Simulation summary

[PET-OMat-S (machine-learned potential)] CoNi2Fe2 (space group R3m): VRH shear modulus G = 60.53 GPa, VRH-averaged elastic modulus E = 161.7 GPa, second-order elastic constant C11 = 278.1 GPa, second-order elastic constant C12 = 130.4 GPa, second-order elastic constant C13 = 82.07 GPa, second-order elastic constant C33 = 333.7 GPa
[DFT-PBE] In2GaSbAs2 (space group P3m1): VRH shear modulus G = 24.88 GPa, VRH-averaged elastic modulus E = 63.27 GPa, second-order elastic constant C11 = 81.96 GPa, second-order elastic constant C12 = 30.28 GPa, second-order elastic constant C13 = 24.49 GPa, second-order elastic constant C33 = 92.91 GPa
[EAM (force field)] AlPtCu2 (space group P2/m) (remark: doubtful: it relaxed to a cell whose proportions differ from the given one's by over 8%): VRH shear modulus G = 35.02 GPa, VRH-averaged elastic modulus E = 96.16 GPa, Poisson's ratio (Voigt–Reuss–Hill average) = 0.373, polycrystalline longitudinal sound velocity = 3.952 km/s, transverse elastic wave velocity in the polycrystal = 1.779 km/s, Debye temperature (elastic) = 253.4 K
[PET-OMAD-S+D3(BJ) (machine-learned potential)] ordered Sc0.6In0.4N (space group R-3m): VRH shear modulus G = 130.2 GPa, VRH-averaged elastic modulus E = 320.5 GPa, second-order elastic constant C11 = 390.6 GPa, second-order elastic constant C12 = 111.8 GPa, second-order elastic constant C13 = 102.1 GPa, second-order elastic constant C33 = 375.7 GPa